| compound | case | functional | remark | bond dissociation energy at 0 K [eV] |
|---|---|---|---|---|
| gas-phase dissociation Zr(iPr)Cl3 → Zr(iPr)Cl2 + Cl | - | PBE0-D3(BJ)//ωB97X-D3(BJ) | not checked against measurements | 5.02 |
| gas-phase dissociation SeEtCl → SeCl + C2H5 | - | B2GP-PLYP-D3(BJ)//ωB97X-D3(BJ) | not checked against measurements | 2.55 |
| gas-phase dissociation Si(SiMe3)Cl3 → Si(SiMe3)Cl2 + Cl | - | ωB97M-V//ωB97X-D3(BJ) | not checked against measurements | 4.68 |
| dissociation of In(O)H into InH and O in the gas phase | - | ωB97M-V//ωB97X-D3(BJ) | not checked against measurements | 3.24 |
| dissociation of BrF₃ into BrF₂ and F in the gas phase | - | PBE0-D3(BJ)//ωB97X-D3(BJ) | not checked against measurements | 2.25 |
| gas-phase dissociation AsH2(SiMe3) → AsH2 + SiMe3 | - | CCSD(T)//ωB97X-D3(BJ) | not checked against measurements | 2.92 |
| dissociation of MnO₃Cl into MnO₂Cl and O in the gas phase | - | B2GP-PLYP-D3(BJ)//ωB97X-D3(BJ) | not checked against measurements; the double hybrid and the other functionals disagree; a ground state's spin is unsure; spin-contaminated | 6.54 |
| dissociation of YF₂ into YF and F in the gas phase | - | ωB97M-V//ωB97X-D3(BJ) | not checked against measurements | 6.20 |
| dissociation of gaseous AlCl₂(NH₂) into AlCl₂ and NH₂ | - | r2SCAN-D4//ωB97X-D3(BJ) | not checked against measurements | 4.32 |
| dissociation of gaseous Pt(O₂CH) into Pt and O₂CH | - | B2GP-PLYP-D3(BJ)//ωB97X-D3(BJ) | not checked against measurements; a ground state's spin is unsure | 3.14 |
| gas-phase dissociation SnMe2(OMe)2 → SnMe(OMe)2 + CH3 | - | B2GP-PLYP-D3(BJ)//ωB97X-D3(BJ) | not checked against measurements | 2.83 |
| gas-phase dissociation SiF3(hfac) → SiF3 + hfac | hfac: hexafluoroacetylacetonato | ωB97M-V//ωB97X-D3(BJ) | not checked against measurements | 4.71 |
| dissociation of gaseous GaF₂(NH₂) into GaF₂ and NH₂ | - | CCSD(T)//ωB97X-D3(BJ) | not checked against measurements | 3.81 |
| dissociation of gaseous MoO(OH)₂ into MoO(OH) and OH | - | r2SCAN-D4//ωB97X-D3(BJ) | not checked against measurements; a ground state's spin is unsure | 4.34 |
| dissociation of CH₃CHF₂ into CH₃CHF and F in the gas phase | parent molecule: 1,1-difluoroethane | PBE0-D3(BJ)//ωB97X-D3(BJ) | not checked against measurements | 5.02 |
| gas-phase dissociation Al(allyl)3 → Al(allyl)2 + allyl | - | B2GP-PLYP-D3(BJ)//ωB97X-D3(BJ) | not checked against measurements | 2.75 |